crystal  case  theory  remark  ground-state O partial charge from intrinsic atomic orbitals [e]
HfSiO4 on Si(001)  O atom (bonded to 2 Si at 1.60 Å with an angle of 161°; 6.9 Å into the amorphous HfSiO4 from the interface) in a stack  HSE06 hybrid DFT  one small model of the interface  -0.91
model 2 of the SiO2/Si(110) interface  O atom (bonded to 2 Si at 1.61 to 1.62 Å with an angle of 122°; 3.3 Å from the defect's centre; 0.5 Å into the amorphous SiO2 from the interface) at a Si dangling bond (backed by three Si, a centre of the Pb family) (charge 0; spin moment 1 μB; 2.2 Å into the Si from the interface) in a stack  HSE06 hybrid DFT  one small model of the interface  -0.90
amorphous Al2O3 on amorphous InGaZn4O7  O atom (bonded to 1 Si at 1.65 Å, 1 Ga at 1.90 Å and 1 Zn at 2.17 Å; bonded to the added Si; 3.9 Å into the amorphous InGaZn4O7 from the interface) at Si on Zn's site with added H (charge +1; 2.6 Å into the amorphous InGaZn4O7 from the interface) in a stack  HSE06 hybrid DFT  one small model of the interface; includes a wider rearrangement of the stack  -0.97
Si4O5N2-on-silicon system with (001) substrate orientation  O atom (bonded to 2 Si at 1.62 to 1.63 Å with an angle of 132°; 4.6 Å into the amorphous Si4O5N2 from the interface) in a stack  HSE06 hybrid DFT  one small model of the interface  -0.91